Calculated properties

According to HSE06+BSE, Sn3Si3N8 in Pm, #6 has a real part of the complex refractive index at 589 nm with excitonic effects of 2.270. According to r2SCAN, the (0 0 1) surface of rocksalt thorium mononitride in Fm-3m, #225 (15.4 Å thin film) has an average nearest-neighbor distance ⟨dNN⟩ of 2.477 Å, a distance between the top and bottom atomic planes of the slab of 12.74 Å and a shortest interatomic distance of 2.378 Å. According to HSE06, the Rh-Ag-Cu compound Rh2AgCu3 in P4/mmm, #123 has a computed energy band gap of 0.0 eV. According to LDA, a neutral O vacancy in yttrium scandium indium oxide Y2ScInO in P4/mmm, #123 (supercell size: 30 atoms, reference: pure elements) (remark: doubtful: it includes the strain energy of another functional's geometry) has an E_form of 7.4 eV. At the PBEsol level, Sr5Mg in R32 shows a formation energy of 0.0 eV atom⁻¹. According to HSE06, the (1 1 0) surface of Nb-Ru-Co-Al compound NbRu3Co2Al4 in P4mm, #99 (4.2 Å thin film) has a magnetization M of 0.2 μ_B/atom. According to HSE06, a neutral Sc interstitial in ScZr4Se8 in R-3m (26-atom cell) has an average DOS within approximately ±0.4 eV of the Fermi level of 0.383 states/eV per atom. At the PET-OMat-S (machine-learned potential) level, the zirconium tantalum silicide Zr2TaSi2 in P4/mbm, #127 shows a bulk elastic modulus of 153 GPa. According to r2SCAN, a Cu substitutional on Pd in Ir-Rh-Pd compound IrRh6Pd in P4/mmm, #123 (1 of 4 replaced) has an average DOS within approximately ±0.4 eV of the Fermi level of 1.239 states/eV per atom. According to MS-PBEl, the Cr-Fe-Pd-Pt compound CrFePd2Pt4 in P4/mmm, #123 (remark: doubtful: it includes the strain energy of another functional's geometry) has a formation energy of -0.3 eV atom⁻¹. At the PBEsol level, the (110) surface of Ta2VFe in Fm-3m (6.5 Å film) shows a surface energy γ of 2.9 J m⁻². According to r2SCAN, a 2D form of gold cobalt fluoride AuCoF6 in P-1, #2 (1 ML) has a maximum spin magnetic moment on a single atom of 3.008 μB. At the HSE06 level, an Ag substitutional on Al in zinc aluminate spinel in Fd-3m, #227 (6.25% Ag doping) shows a computed maximum bandgap in the neighbourhood of the Fermi energy of 2.684 eV, a computed gap between the highest occupied and lowest unoccupied levels of 2.365 eV, a net magnetic moment of the simulation cell (spin only) of 2 μB and a maximum spin magnetic moment on a single atom of 0.814 μB. At the PBEsol level, a neutral Mn vacancy in yttrium copper manganese germanide YCuMnGe2 in I-4m2, #119 (25 atoms per supercell) shows an average DOS within approximately ±0.4 eV of the Fermi level of 0.539 states/eV per atom, a degree of spin polarisation around EF of -19.78 %, a net magnetic moment of the simulation cell (spin only) of 12.43 μB and a maximum spin magnetic moment on a single atom of 2.926 μB. According to r2SCAN, Bi substituting for Sn in Cd2HfSnO6 in R3 (1 in 4) has a substitutional energy of 3.2 eV. At the r2SCAN level, Mg substituting for Al (site 2 of 3) in Ga2Al3AsSb4 in P1 (1 in 12) shows a computed maximum bandgap in the neighbourhood of the Fermi energy of 0.745 eV and a computed gap between the highest occupied and lowest unoccupied levels of 0.000 eV. According to HSE06, the (1 1 0) surface of Sr5N2S2 in C2/m, #12 (13.4 Å thin film) has an average nearest-neighbor distance ⟨dNN⟩ of 2.599 Å, a distance between the top and bottom atomic planes of the slab of 12.18 Å and a shortest interatomic distance of 2.431 Å. According to WC, an As substitutional on Si (site 2 of 3) in strontium palladium zinc silicide Sr2Pd3ZnSi4 in P-4m2, #115 (25% As doping) has an average DOS within approximately ±0.4 eV of the Fermi level of 0.426 states/eV per atom. According to HSE06, Ge2As2Te5 in P-3m1, #164 has a computed maximum bandgap in the neighbourhood of the Fermi energy of 0.517 eV and a computed gap between the highest occupied and lowest unoccupied levels of 0.517 eV. At the PBEsol level, Fr2AgF6 in Fm-3m (remark: doubtful: the average over energy may be far from the value at the Fermi level itself, and can even change the other way) shows an average DOS within approximately ±0.4 eV of the Fermi level of 0.611 states/eV per atom. According to r2SCAN, the indium gallium antimonide In2GaSb3 in C2/m, #12 (remark: doubtful: it relaxed to a cell whose proportions differ from the given one's by over 8%) has a formation energy of 0.0 eV atom⁻¹. At the r2SCAN+rVV10 level, a 2D form of tin platinum sulfide Sn2PtS6 in C2/m, #12 (2 ML) shows an E_vac − E_VBM of 6.6 eV. According to EAM (force field), the Ag-Cu compound AgCu in R-3m, #166 has a bulk elastic modulus of 111 GPa. At the PBEsol level, Cd8S2O3SeTe2 in Pmm2, #25 (remark: doubtful: the cell and its end members may not have kept one structure) shows a formation energy referenced to the Pmm2 phases of Cd8S5SeTe2 and Cd8O5SeTe2 of 34.92 meV/atom.